First-principles data

## monoclinic Co4Al13 [C2/m]
DFT (r2SCAN) results
net magnetization: 0.00 μ_B/atom

## tungsten pentoxide [P2/m]
r2SCAN+U+rVV10 results
net magnetization: 0.00 μ_B/atom

## Mg4HgS5 [I-4]
DFT (r2SCAN) results
net magnetization: 0.00 μ_B/atom

## Ta2Nb3O12 [Pbcn]
DFT (r2SCAN) results
remark: the magnetic order is undecided
net magnetization: 0.04 μ_B/atom

## Sc4In2O9 [P-3c1]
DFT (r2SCAN) results
net magnetization: 0.00 μ_B/atom

## Sb5Se8 [F-43m]
DFT (r2SCAN) results
net magnetization: 0.00 μ_B/atom

## AgCuAl2Te4 [I-4]
HSEsol results
net magnetization: 0.00 μ_B/atom

## BiGe4Te5 [Immm]
r2SCAN+rVV10 results
net magnetization: 0.00 μ_B/atom

## LaScAl4 [R-3m]
r2SCAN+rVV10 results
net magnetization: 0.00 μ_B/atom

## Hg2Tl7 [C2/m]
r2SCAN+rVV10 results
net magnetization: 0.00 μ_B/atom

## AgCuHgGeS4 [I-4]
DFT (r2SCAN) results
net magnetization: 0.00 μ_B/atom

## LaYTe3 [Pnma]
hybrid DFT (HSE06) results
net magnetization: 0.00 μ_B/atom

## Ho2NiIn [P4/mmm]
DFT (r2SCAN) results
remark: 4f moments left out
net magnetization: 0.00 μ_B/atom

## LaBi3Ni4O12 [P1]
r2SCAN+U results
net magnetization: 0.00 μ_B/atom

## beta-strontium orthosilicate [P2_1/c]
r2SCAN+rVV10 results
net magnetization: 0.00 μ_B/atom

## LaIrO3 [Pnma]
r2SCANh results
net magnetization: 0.00 μ_B/atom

## Th5Pb3Ge [P6_3/mcm]
DFT (r2SCAN) results
net magnetization: 0.00 μ_B/atom

## Ag2SiS3 [Cmc2_1]
DFT (r2SCAN) results
net magnetization: 0.00 μ_B/atom

## LaOS [Cmce]
r2SCAN+rVV10 results
net magnetization: 0.00 μ_B/atom

## zinc sulfate [F-43m]
r2SCAN+rVV10 results
net magnetization: 0.00 μ_B/atom

## NiIr3Ge4 [Pm]
DFT (r2SCAN) results
net magnetization: 0.00 μ_B/atom

## gamma-copper(I) bromide [F-43m]
r2SCAN+rVV10 results
net magnetization: 0.00 μ_B/atom

## Ba4Bi2O [I4/mmm]
DFT (r2SCAN) results
net magnetization: 0.00 μ_B/atom

## hexagonal ZrO [P-62m]
r2SCAN+rVV10 results
net magnetization: 0.00 μ_B/atom